Simulation summary

Calculations on a freestanding Hf<sub>0.5</sub>Zr<sub>0.5</sub>O<sub>2</sub> membrane with (101) faces and 6 cation layers, derived from the tetragonal P42/nmc polymorph (indexed on a 3.6 × 3.6 × 5.2 Å cell, Hf and Zr in alternate planes, with 2 H2O taken up on each face, doped with 1 Sr for Hf and 1 O vacancy per 45 Å² cell, dopants in the second cation layer at the face with the higher vacuum level before doping) with PBEsol on r²SCAN+rVV10 geometries (remark: the same calculation in r2SCAN+rVV10 missed its lab check; includes a lasting rearrangement of the host) yield a segregation energy from the film center, negative if favorable of -0.401 eV per Sr.